Computed values

- monoclinic hafnium oxide (space group P2₁/c), oxygen interstitial paired with niobium at the hafnium position, energetically preferred configuration in each charge state: r2SCAN meta-GGA (remark: not checked against measurements) lowest principal value of the elastic dipole (positive if it expands the crystal) (charge -1, Fermi level at the valence band top) -5.9 eV, middle principal value of the elastic dipole (positive if it expands the crystal) (charge -1, Fermi level at the valence band top) -2.6 eV, highest principal value of the elastic dipole (positive if it expands the crystal) (charge -1, Fermi level at the valence band top) 5.6 eV